Simulation summary

atomic I adsorbed on Al-terminated θ-CuAl2(001) precovered with 6.2 C2H5 per nm², cell cross-section 1.46 nm^2 by RPBE//rev-vdW-DF2 (remark: the same calculation in rev-vdW-DF2 missed its lab check on clean surfaces; the surface itself rearranges; the layer has a lower arrangement that the search missed) => adsorption energy (negative if bound) -1.02 eV, change in adsorption energy from the clean surface (positive if weaker) 1.36 eV
(001)-oriented polar orthorhombic Hf$_{0.5}$Zr$_{0.5}$O$_{2}$ (space group Pca2_1) between short-circuited nitrogen-terminated TiN(111) electrodes, 8 cation planes thick, ordered alloy, rock-salt TiN strained to fit the film, abrupt single-domain model, polarization counted from cubic fluorite, with 1 O added for each outermost cation at its top interface, polarized away from the top interface, planes counted from the interface that the polarization points away from by r2SCAN+rVV10 (remark: not checked against measurements; an electrode reconstructed) => out-of-plane polar cation-anion offset in cation plane 1 0.45 Å, out-of-plane polar cation-anion offset in cation plane 2 0.30 Å, out-of-plane polar cation-anion offset in cation plane 3 0.31 Å, out-of-plane polar cation-anion offset in cation plane 4 0.31 Å, out-of-plane polar cation-anion offset in cation plane 5 0.32 Å, out-of-plane polar cation-anion offset in cation plane 6 0.33 Å
Al(N(CH$_{3}$)$_{2}$)(Cp)_ads → Al(Cp)_ads + N(CH$_{3}$)$_{2}$_ads on RuAl(110) (Al/Ru termination, Cp = cyclopentadienyl) by rev-vdW-DF2 (remark: this method missed its lab check; an adsorbate's ring lies on the surface, and has nearly left its metal; the saddle has no imaginary mode on a rigid slab; a much lower path may exist) => activation barrier from the adsorbed reactant 1.10 eV
clean Si0.5Ge0.5(001)-2×1, strained to the lattice of Si (−2.0%), reaction AsH3(g) → AsH2* + H* (dissociative adsorption; AsH2 goes to the Si atom and H to the Ge atom) at the two atoms of one dimer (bare Si and bare Ge), 2.36 nm² cell by r2SCAN+rVV10 (remark: one random arrangement of the alloy) => As-Si distance at the transition state (a bond that the reaction forms) 2.39 Å, H-Ge distance at the transition state (a bond that the reaction forms) 2.03 Å, As-H distance at the transition state (a bond that the reaction breaks) 1.69 Å, lower bound on the transition state's imaginary frequency 846 cm-1